{"formula": "magnesium cobalt tin oxide MgCoSnO4", "sg": "No. 62", "xc": "r2SCAN", "net moment [μB per atom]": 0.43}
{"formula": "C14 TiFe2", "case": "+3.6% [0001] uniaxial strain, lateral dimensions fixed", "xc": "PBE", "remark": "doubtful", "net moment [μB per atom]": 0.92}